DFT results

Task: estimate the LAK on r2SCAN geometries result for an In atom (bonded to 6 O; 2.93 Å from the defect) at an O vacancy holding one H (charge -1; as H on metal; the missing O was bonded to 1 In and 2 Ga; nearest metals Ga at 1.5 Å, Zn at 1.6 Å, Zn at 2.3 Å, Ga at 2.5 Å and Ga at 3.0 Å) in InGaZnO4 in the amorphous phase (remark: such values missed their lab check, which had only other elements; a learned potential made the glass; metals trap two of the electrons, and in HSE06 such forms are almost never as stable as charge +1; the sign means little, as η is near 1).
Answer: quadrupole coupling C_Q of ¹¹⁵In 148 MHz

Task: estimate the DFT-r2SCAN result for an In atom (bonded to 6 O; 3.15 Å from the defect) at interstitial H (charge +1; as a hydroxyl; nearest metals In at 2.5 Å, In at 2.6 Å, In at 2.8 Å, Ga at 3.1 Å and In at 3.1 Å) in amorphous mixed oxide of indium, gallium and zinc in the atomic proportions 4:1:1 (remark: such values missed their lab check, which had only other elements; a learned potential made the glass).
Answer: quadrupole coupling C_Q of ¹¹⁵In -257 MHz and field-gradient asymmetry η 0.39

Q: What does HSE06 on r2SCAN geometries give for an In atom (bonded to 5 O; 3.98 Å from the defect) at an O vacancy (charge 0; the missing O was bonded to 1 Ga and 2 Zn; nearest metals Ga at 1.6 Å, Zn at 1.7 Å, Zn at 1.7 Å, Zn at 3.0 Å and Zn at 3.2 Å) in amorphous mixed oxide of indium, gallium and zinc in the atomic proportions 5:1:3 (remark: such values missed their lab check, which had only other elements; a learned potential made the glass)?
A: The quadrupole coupling C_Q of ¹¹⁵In is -221 MHz.

Task: estimate the LAK on r2SCAN geometries result for an In atom (bonded to 6 O at 2.07 to 2.51 Å) in amorphous mixed oxide of indium, gallium and zinc in the atomic proportions 2:1:2 (defect-free, melt-quenched sample 2) (remark: such values missed their lab check, which had only other elements; a learned potential made the glass).
Answer: quadrupole coupling C_Q of ¹¹⁵In -297 MHz